Simulation summary

[PBEsol on r2SCAN+rVV10 geometries] ferroelectric Pca2_1 Hf0.5Zr0.5O2(001) film sandwiched between Pt(111) electrodes under short-circuit conditions, 8 cation planes thick, ordered alloy, fcc Pt strained to fit the film, abrupt single-domain model, polarization counted from cubic fluorite, polarized from bottom to top, with one O moved from the film's outermost layer into the electrode at the top interface, one per 53 Å², neutral cell (remark: not checked against measurements; the electrode is strained by up to 5.7%; an unfinished lab check has two electrodes in the wrong order): film-to-electrode O transfer energy ΔE = 3.73 eV